r²SCAN gives a (021) slab of ThFe2Al10 intermetallic (Cmcm, no. 63) a surface energy per unit area of 1.4 J/m².